Computed values

Task: estimate the DFT-r2SCAN result for Hf₄Pt₄ZnHg₃ [P-1] (remark: doubtful: the cell and its end members may not have kept one structure).
Answer: alloy formation enthalpy from the Cmcm parent compounds HfPtZn and HfPtHg 3.785 meV/atom

Q: What does DFT-PBEsol give for Hf2Pt2ZnHg [P-1] (remark: doubtful: the cell and its end members may not have kept one structure)?
A: The alloy formation enthalpy from the Cmcm parent compounds HfPtZn and HfPtHg is -10.31 meV/atom.